fcc Pd by SCAN -> Drude plasma energy (mean over directions) 7.412 eV, resistivity times mean free path, ρλ (mean over directions) 4.383 10⁻¹⁶ Ω m²; vs experiment: plasma energy = 5.5 eV